{"formula": "SiH3OC(CH3)(CHC(CH3)(O)) adsorption on Ni/Si-terminated NiSi(111)", "xc": "r2SCAN+rVV10//rev-vdW-DF2", "remark": "the same calculation in rev-vdW-DF2 missed its lab check; a lower, chelated state may have been missed", "adsorption energy ΔE_ads (exothermic negative) [eV]": -2.37, "formation energy with CH4(g), H2O(g), SiH4(g) and H2(g) as reference species [eV]": 3.46}
{"formula": "SiF3N(CH3)2 adsorbed on the Si-terminated NbSi2(10-12) surface", "xc": "RPBE//rev-vdW-DF2", "remark": "the same calculation in rev-vdW-DF2 missed its lab check", "adsorption energy ΔE_ads (exothermic negative) [eV]": 0.30, "formation energy referenced to gas-phase CH4, NH3, SiH4, HF and H2 [eV]": -1.34}
{"formula": "trisilylamine adsorbed on β-Si3N4(0001) with 6.0 NH2 and 6.0 NH per nm²", "case": "coverage 0.67 per nm², intact", "xc": "HSE06-D3//r2SCAN+rVV10", "remark": "not checked against measurements", "adsorbate binding energy Eb (more negative = stronger binding) [eV]": -0.61}
{"formula": "SiH2 on Ru(0001) precovered with 0.25 ML O in hcp sites, (2×2) cell", "case": "coverage 0.99 per nm², intact", "xc": "r2SCAN+rVV10", "remark": "not checked against measurements; a bond of the surface opens", "adsorbate binding energy Eb (more negative = stronger binding) [eV]": -4.62}
{"formula": "NH3 adsorbed on hydroxylated monoclinic HfO2(-111), with 2.3 terminal OH, 2.3 bridging OH and 2.3 H2O per nm²", "case": "coverage 0.76 per nm², intact", "xc": "rev-vdW-DF2//r2SCAN+rVV10", "remark": "not checked against measurements", "adsorbate binding energy Eb (more negative = stronger binding) [eV]": -1.05}
{"formula": "acetylacetone (enol) adsorbed on bare Si0.5Ge0.5(100), with buckled dimers (p(2×2))", "case": "coverage 0.82 per nm², intact", "xc": "rev-vdW-DF2//r2SCAN+rVV10", "remark": "the same calculation in r2SCAN+rVV10 missed its lab check; one random arrangement of the alloy", "adsorbate binding energy Eb (more negative = stronger binding) [eV]": -1.63}
{"formula": "CH4/a-SiO2 with 4.1 surface Si-CH3 groups per nm²", "case": "coverage 0.69 per nm², intact", "xc": "HSE06-D3//r2SCAN+rVV10", "remark": "not checked against measurements; one small patch, and a learned potential made the glass", "adsorbate binding energy Eb (more negative = stronger binding) [eV]": -0.25}
{"formula": "H2O adsorbed on a bare TaC(100) slab", "case": "coverage 0.78 per nm², intact", "xc": "r2SCAN+rVV10", "remark": "this method missed its lab check", "adsorbate binding energy Eb (more negative = stronger binding) [eV]": -0.85}
{"formula": "hydrogen atom adsorbed on the clean (100) facet of MgO", "case": "coverage 0.71 per nm²", "xc": "ωB97M-V//r2SCAN+rVV10", "remark": "not checked against measurements", "adsorbate binding energy Eb (more negative = stronger binding) [eV]": -0.42, "E_ads (vs. ½ H2) [eV]": 1.93}
{"formula": "acetic acid adsorbed on hydroxylated monoclinic ZrO2(-111), with 4.5 bridging OH per nm²", "case": "coverage 0.75 per nm², intact", "xc": "RPBE-D3//r2SCAN+rVV10", "remark": "not checked against measurements; at best metastable, as a reacted form is lower in r2SCAN+rVV10; a bond of the surface opens", "adsorbate binding energy Eb (more negative = stronger binding) [eV]": -1.24}
{"formula": "TiF4 adsorbate on a substrate-free MoS2 monolayer", "case": "coverage 0.72 per nm², intact", "xc": "ωB97M-V//r2SCAN+rVV10", "remark": "not checked against measurements", "adsorbate binding energy Eb (more negative = stronger binding) [eV]": -0.35}
{"formula": "AlMe2Cl adsorbed on TiN(111), with a full layer of O in the places of the next N, and H on one O in three", "case": "coverage 1.08 per nm², intact", "xc": "r2SCAN+rVV10", "remark": "not checked against measurements; an idealized termination; counts from the monomer, though the vapour can be largely dimers", "adsorbate binding energy Eb (more negative = stronger binding) [eV]": -1.97}
{"formula": "atomic H adsorbed on 4H-SiC(0001), with one H on each top Si atom", "case": "coverage 1.02 per nm²", "xc": "RPBE-D3//r2SCAN+rVV10", "remark": "not checked against measurements; at best metastable, as a reacted form is lower in r2SCAN+rVV10; a bond of the surface opens", "adsorbate binding energy Eb (more negative = stronger binding) [eV]": -0.20, "E_ads (vs. ½ H2) [eV]": 2.09}
{"formula": "ring-closed CH(SiH3)CHCHCHCH adsorbed on the silicon-terminated (110) face of Mo3Si", "xc": "optB88-vdW//rev-vdW-DF2", "remark": "the same calculation in rev-vdW-DF2 missed its lab check", "adsorption energy ΔE_ads (exothermic negative) [eV]": -1.85, "ΔE_form with SiH4, CH4 and H2 gases as the energy reference [eV]": 4.11}
{"formula": "phenol adsorbed on Si(100)-(2×1), with one OH and one H on each dimer, and every OH on the same side of the row", "case": "coverage 0.85 per nm², intact", "xc": "HSE06-D3//r2SCAN+rVV10", "remark": "not checked against measurements", "adsorbate binding energy Eb (more negative = stronger binding) [eV]": -0.88}
{"formula": "hexafluorobutadiene adsorbed on hydroxylated bixbyite Y2O3(111), with 3.1 bridging OH per nm²", "case": "coverage 0.52 per nm², intact", "xc": "r2SCAN+rVV10", "remark": "not checked against measurements; at best metastable, as a reacted form is lower in r2SCAN+rVV10", "adsorbate binding energy Eb (more negative = stronger binding) [eV]": -2.20}
{"formula": "1-dimethylamino-2-methyl-2-propanol adsorbed on bare Cu(111)", "case": "coverage 1.14 per nm², intact", "xc": "rev-vdW-DF2", "remark": "the same calculation in r2SCAN+rVV10 missed its lab check", "adsorbate binding energy Eb (more negative = stronger binding) [eV]": -0.75}
{"formula": "ZrBr4 adsorbed on Si-terminated ZrSi2(021) (axes c < a < b)", "xc": "optB88-vdW//rev-vdW-DF2", "remark": "the same calculation in rev-vdW-DF2 missed its lab check", "adsorption energy ΔE_ads (exothermic negative) [eV]": -1.71, "E_f [reference phases: Zr(s), HBr(g), H2(g)] [eV]": -7.54}
{"formula": "SiMe3F adsorbed on fluorinated α-Al2O3(0001), with 15.3 bridging F per nm²", "case": "coverage 0.73 per nm², intact", "xc": "HSE06-D3//r2SCAN+rVV10", "remark": "not checked against measurements", "adsorbate binding energy Eb (more negative = stronger binding) [eV]": -0.39}
{"formula": "HCN* on Al/Ni-terminated NiAl(110) precovered with 7.5 Al(CH3)/nm²", "case": "0.94 nm² cell", "xc": "optB88-vdW//rev-vdW-DF2", "remark": "the same calculation in rev-vdW-DF2 missed its lab check on clean surfaces; an adsorbed state may be short-lived", "adsorption energy ΔE_ads (exothermic negative) [eV]": -0.42, "change in E_ads with respect to the pristine surface (positive = less strongly bound) [eV]": 0.74}
{"formula": "H2(ads) on (CH3)3CN-precovered Mo(110) with a (CH3)3CN areal density of 2.9 × 10^14 cm⁻²", "case": "1.75 nm² cell", "xc": "optB88-vdW//rev-vdW-DF2", "remark": "the same calculation in rev-vdW-DF2 missed its lab check on clean surfaces; an adsorbed state may be short-lived; it may split as it lands", "adsorption energy ΔE_ads (exothermic negative) [eV]": -0.33}
{"formula": "RuCp2 adsorbed on diamond(100)-(2×1), with one H on each dimer atom", "case": "coverage 0.99 per nm², intact", "xc": "ωB97M-V//r2SCAN+rVV10", "remark": "not checked against measurements", "adsorbate binding energy Eb (more negative = stronger binding) [eV]": -0.58}
{"formula": "CF3COOH adsorbed on hydroxylated anatase TiO2(001), with 4.7 terminal OH per nm²", "case": "coverage 0.78 per nm², intact", "xc": "r2SCAN+rVV10", "remark": "not checked against measurements; the real surface's reconstruction is left out", "adsorbate binding energy Eb (more negative = stronger binding) [eV]": -0.97}
{"formula": "SiBr2I2 on Si-terminated tetragonal MoSi2(112)", "xc": "rev-vdW-DF2", "remark": "this method missed its lab check; an adsorbate has partly split", "adsorption energy ΔE_ads (exothermic negative) [eV]": -1.85, "formation energy with HBr(g), SiH4(g), HI(g) and H2(g) as reference species [eV]": -4.67}
{"formula": "SiMe3(NMe2) adsorbed on Ir(111), with a quarter layer of O in fcc hollows (2×2)", "case": "coverage 0.98 per nm², intact", "xc": "vdW-DF2", "remark": "not checked against measurements; at best metastable, as a reacted form is lower in r2SCAN+rVV10", "adsorbate binding energy Eb (more negative = stronger binding) [eV]": -0.88}
{"formula": "Ti(CH3CH(CH3)O)4 adsorbed on Si-terminated C49-TiSi2(021) (axes a < c < b)", "xc": "optB88-vdW//rev-vdW-DF2", "remark": "the same calculation in rev-vdW-DF2 missed its lab check", "adsorption energy ΔE_ads (exothermic negative) [eV]": -2.02, "E_form using solid Ti and CH4, H2O and H2 gases as references [eV]": 1.78}
{"formula": "SiH2Cl2 adsorbed on Si-terminated Mo5Si3(110)", "xc": "optB88-vdW//rev-vdW-DF2", "remark": "the same calculation in rev-vdW-DF2 missed its lab check", "adsorption energy ΔE_ads (exothermic negative) [eV]": -1.27, "ΔE_form with HCl, SiH4 and H2 gases as the energy reference [eV]": -2.92}
{"formula": "adsorbed C2H2 on Al/Sc-terminated Al3Sc(111)", "xc": "optB88-vdW//rev-vdW-DF2", "remark": "the same calculation in rev-vdW-DF2 missed its lab check", "adsorption energy ΔE_ads (exothermic negative) [eV]": -2.35, "E_form using CH4 gas and H2 gas as references [eV]": 2.08}
{"formula": "trisilylamine adsorbed on bare β-Ga2O3(010)", "case": "coverage 0.73 per nm², intact", "xc": "rev-vdW-DF2//r2SCAN+rVV10", "remark": "not checked against measurements; the surface is metastable, as it has a lower form; at best metastable, as a reacted form is lower in r2SCAN+rVV10", "adsorbate binding energy Eb (more negative = stronger binding) [eV]": -1.68}
{"formula": "CH3CH2CH3 adsorbed on the Co (0001) facet", "xc": "r2SCAN+rVV10//rev-vdW-DF2", "remark": "the same calculation in rev-vdW-DF2 missed its lab check", "adsorption energy ΔE_ads (exothermic negative) [eV]": -0.42, "E_form using CH4 gas and H2 gas as references [eV]": 1.09}
{"formula": "SiMe2(NMe2)2 adsorbed on fluorinated wurtzite ZnO(10-10), with 11.9 F per nm²", "case": "coverage 0.75 per nm², intact", "xc": "RPBE-D3//r2SCAN+rVV10", "remark": "not checked against measurements; the surface is metastable, as it has a lower form; a bond of the surface opens", "adsorbate binding energy Eb (more negative = stronger binding) [eV]": -1.52}
{"formula": "AlCl adsorbed on Al-terminated θ-CuAl2(001) precovered with 15.7 Al per nm²", "case": "1.46 nm² cell", "xc": "r2SCAN+rVV10//rev-vdW-DF2", "remark": "the same calculation in rev-vdW-DF2 missed its lab check on clean surfaces; the surface itself rearranges; an adsorbed state may be short-lived", "adsorption energy ΔE_ads (exothermic negative) [eV]": -2.29, "change in E_ads with respect to the pristine surface (positive = less strongly bound) [eV]": -0.30}